First-principles data

Cd3 Mg1 S1 Se1 Te2 (Cm) / hybrid DFT (HSE06) / calculated minimum direct energy gap 1.721 eV